## Ruddlesden-Popper Sr3Ti2O7, stress-free, space group I4/mmm, the ideal Ruddlesden-Popper cell's axes a ≤ b
PBEsol results
remark: the same calculation in PBEsol on the r2SCAN+rVV10 structure missed its lab check
optical dielectric constant along the a axis: 5.53
ε^∞_bb: 5.53
high-frequency dielectric constant along c: 5.26

## RhBr2 + Br⁺ dissociation channel of isolated RhBr3⁺
ωB97M-V//ωB97X-D3(BJ) results
remark: not checked against measurements; a ground state's spin is unsure; the ion may have a lower form
dissociation energy (T = 0 K): 3.54 eV

## pristine (100) surface of TiN, reaction MoCl5 → MoCl4* + Cl* at a full inhibitor layer of ethanol (bound by EtOH → C2H5O* + ½ H2; 6.7 per nm²), lateral cell area: 1.78 nm²
rev-vdW-DF2//r²SCAN+rVV10 results
remark: not checked against measurements; a product has no bond to the surface, and might desorb
reaction energy with the products still adsorbed, referenced to the separated reactants: -1.10 eV

## aqueous half-reaction [Cr(H2O)6]³⁺ + e⁻ ⇌ [Cr(H2O)6]²⁺
ωB97M-V/SMD//B3LYP-D4 with 12 explicit outer waters results
remark: the method's mean absolute error on like measurements is 0.19 V
standard electrode potential vs SHE: -0.38 V